{"compound": "rhombohedral BaTiO3", "space_group": "R3m", "method": "r²SCANh", "net moment [μB per atom]": 0.0}
{"compound": "KNaLaAg(BO3)2", "space_group": "P21/c", "method": "DFT-r2SCAN", "net moment [μB per atom]": 0.0}
{"compound": "GeSO4", "space_group": "Pnma", "method": "r²SCAN+rVV10", "net moment [μB per atom]": 0.0}
{"compound": "TlBiGe2Te6", "space_group": "R3", "method": "r²SCAN+rVV10", "net moment [μB per atom]": 0.0}
{"compound": "La2SbTe", "space_group": "R-3m", "method": "r²SCAN+rVV10", "net moment [μB per atom]": 0.0}
{"compound": "RbTlIn2Se4", "space_group": "P4/nbm", "method": "r²SCAN+rVV10", "net moment [μB per atom]": 0.0}
{"compound": "Be15FeO16", "space_group": "Cm", "method": "r²SCAN+U", "net moment [μB per atom]": 0.0}
{"compound": "Hf2ZnN", "space_group": "P63/mmc", "method": "DFT-r2SCAN", "net moment [μB per atom]": 0.0}
{"compound": "YSc2Zr", "space_group": "R-3m", "method": "DFT-r2SCAN", "net moment [μB per atom]": 0.0}
{"compound": "TiV6O8", "space_group": "I-42m", "method": "r²SCAN+U", "net moment [μB per atom]": 0.0}
{"compound": "Sn2SbTe", "space_group": "R-3m", "method": "rev-vdW-DF2", "net moment [μB per atom]": 0.0}
{"compound": "SrAg2SiSe4", "space_group": "Ama2", "method": "DFT-r2SCAN", "net moment [μB per atom]": 0.0}
{"compound": "NaAlSi6O(CN2)4N6", "space_group": "P1", "method": "PBE0", "net moment [μB per atom]": 0.0}
{"compound": "LiIn2PTe2", "space_group": "I-4m2", "method": "r²SCAN+rVV10", "net moment [μB per atom]": 0.0}
{"compound": "Ti4VCN4", "space_group": "R3m", "method": "DFT-r2SCAN", "net moment [μB per atom]": 0.0}
{"compound": "Hg2CdZnS4", "space_group": "P-42m", "method": "r²SCAN+rVV10", "net moment [μB per atom]": 0.0}